PET-OMAD-S (machine-learned potential) run on Mg2SnGeP4 (I-4) (remark: without LO-TO splitting) finished: highest phonon wavenumber at q = 0 (without LO–TO splitting) = 370 cm⁻¹